GGA-PBEsol gives Mo₃Cu₂Al₃ [P3m1, no. 156] (at the lattice parameters of Ta₃Cu₂Al₃) an intrinsic resistivity at 300 K of 115.4 micro-ohm cm.

HSE gives Y₂La₂ON₃ [Pm, no. 6] (remark: without LO-TO splitting) a highest phonon wavenumber at q = 0 (without LO–TO splitting) of 508 1/cm.

DFT-LDA gives B7NP6 [I-4m2] a hole effective mass (harmonic mean over directions) of 0.318 m0.

HSE gives Ti₂CoAl₃ [R-3m, no. 166] a density of states within about 0.2 eV of the Fermi energy of 0.524 states/eV per atom, a shear modulus (VRH average) of 99.79 GPa, an aggregate Young's modulus Y (VRH) of 243.8 GPa, a stiffness matrix element C11 of 259.1 GPa, a stiffness matrix element C12 of 82.99 GPa and a stiffness matrix element C13 of 81.54 GPa.

r²SCAN gives ScRhNiCu [F-43m] a formation energy of -0.40 eV atom⁻¹.

DFT-LDA gives Sc₃InGa₂N₆ [P3m1, no. 156] (at the lattice parameters of Sc₃InAl₂N₆) a theoretical bandgap energy of 0.42 eV.

MS-PBEl predicts that YGaTe₂ [Amm2, no. 38] has a formation energy of -1.02 eV atom⁻¹.

r²SCAN gives BaAlIn3 [I4mm] (on the lattice of BaMgIn3) (remark: doubtful) a c-axis unscreened plasma energy of 2.247 eV.

HSE12s+SOC gives Pt₃Rh [Pm-3m, no. 221] (remark: without LO-TO splitting) a highest phonon wavenumber at q = 0 (without LO–TO splitting) of 209 1/cm.

WC predicts that Au₂AgIn₂Sn [P-4m2, no. 115] ((001) plane strained biaxially by -0.75%) has a density of states within about 0.2 eV of the Fermi energy of 0.330 states/eV per atom.

GGA-PBEsol predicts that WSi₃C₄ [Amm2, no. 38] (remark: without LO-TO splitting) has a highest phonon wavenumber at q = 0 (without LO–TO splitting) of 799 1/cm.

HISS gives B11 TiAg [P4/nmm, no. 129] (+2.4% [110] uniaxial strain, lateral dimensions fixed) (remark: without LO-TO splitting) a highest phonon wavenumber at q = 0 (without LO–TO splitting) of 319 1/cm.

BLYP predicts that Ba2NF [R-3m] has an atomic volume of 24.8 A^3/atom.

MACE-MPA-0 (machine-learned potential) predicts that NaAlPb2O6 [R3] has a shear modulus (VRH average) of 56.41 GPa, an aggregate Young's modulus Y (VRH) of 142.5 GPa, a stiffness matrix element C11 of 189.5 GPa, a stiffness matrix element C12 of 80.43 GPa, a stiffness matrix element C13 of 50.47 GPa and a stiffness matrix element C33 of 168.2 GPa.

HISS predicts that Zr₂MgIn [Pmmm, no. 47] has a K0 of 89 GPa.

HSE predicts that CdSnZn₂Te₄ [I-4, no. 82] (uniaxially strained by +0.75% along [001]) has a theoretical bandgap energy of 0.93 eV.